Calculated properties

We ran transition-state theory on ωB97M-V//r²SCAN+rVV10 on tricarbonyl(trimethylenemethane)ruthenium adsorbed on a full inhibitor layer of phenol (bound by phenol + OH* → C6H5O* + H2O; 4.1 per nm²), less one molecule per cell, on OH-terminated amorphous SiO2 (4.1 OH nm⁻²) (in-plane cell area 1.45 nm²) (remark: not checked against measurements; one patch of a glass that a learned potential made; the slab has a lower form; with estimated vibrations) and found that its activation energy of non-dissociative desorption at 250 °C (Arrhenius) is 0.60 eV, its base-10 logarithm of the rate constant for desorption of the intact molecule in s⁻¹ at 150 °C is 10.3, its base-10 logarithm of the rate constant for desorption of the intact molecule in s⁻¹ at 250 °C is 11.7 and its base-10 logarithm of the rate constant for desorption of the intact molecule in s⁻¹ at 350 °C is 12.7.

When tris(acetylacetonato)ruthenium adsorbed on a full inhibitor layer of aniline (bound by aniline → C6H6N* + ½ H2; 1.9 per nm²), less one molecule per cell, on bare Ru(0001) (1.57 nm² cell) is calculated with transition-state theory on rev-vdW-DF2//r²SCAN+rVV10 (remark: not checked against measurements; with estimated vibrations), the activation energy of non-dissociative desorption at 250 °C (Arrhenius) is 2.73 eV, the base-10 logarithm of the rate constant for desorption of the intact molecule in s⁻¹ at 150 °C is -8.4, the base-10 logarithm of the rate constant for desorption of the intact molecule in s⁻¹ at 250 °C is -2.2 and the base-10 logarithm of the rate constant for desorption of the intact molecule in s⁻¹ at 350 °C is 2.0.

We ran r²SCAN+rVV10 on the reaction O-H* + ZnEt2 → O-ZnEt* + C2H6 (ZnEt2 = diethylzinc) on OH-terminated amorphous HfO2 (6.7 OH nm⁻²) (in-plane cell area 1.19 nm²) (remark: this method missed its lab check on barriers; one patch of a glass that a learned potential made) and found that its barrier height measured from the adsorbed state is 0.61 eV and its TS energy relative to separated reactants is -0.45 eV.

We ran transition-state theory on rev-vdW-DF2//r²SCAN+rVV10 on the reaction C8H20NSi* → CH2* + C7H18NSi* at a full inhibitor layer of (tert-butyl)(dimethylamino)dimethylsilane (bound by SiMe2(tBu)(NMe2) → SiC8H20N* + ½ H2; 2.0 per nm²) on clean (110) facet of W (in-plane cell area 1.48 nm²) (remark: r2SCAN+rVV10 missed its lab check on layers' densities and losses; the products may lie far above their lowest places; with estimated vibrations) and found that its log10(k_rev/s⁻¹) at 250 °C is 8.2.

When the reaction CoCp(CO)2 → Co(C5H5)(CO)* + CO* (CoCp(CO)2 = dicarbonyl(cyclopentadienyl)cobalt) at a full inhibitor layer of butanethiol (bound by BuSH → C4H9S* + ½ H2; 6.1 per nm²) on clean (111) facet of Cu (in-plane cell area 1.48 nm²) is calculated with optB88-vdW//r²SCAN+rVV10 (remark: not checked against measurements; the inhibitors move aside, over an unknown barrier; the top may be a constrained point on the way into the layer), the TS energy relative to separated reactants is 5.12 eV and the change in transition-state energy due to the inhibitor (inhibited − uninhibited, most favorable site on each) is 5.76 eV.

We ran r²SCAN+rVV10 on the reaction RuO4 → RuO3* + O* at a full inhibitor layer of (dimethylamino)dimethyl(octyl)silane (bound by SiMe2(nOct)(NMe2) → SiC12H28N* + ½ H2; 1.1 per nm²), less one molecule per cell, on bare TiN(100) (1.78 nm² cell) (remark: not checked against measurements; its electronic state is in doubt; other bonds change too) and found that its ΔE_rxn (separated reactants → adsorbed products) is -9.14 eV.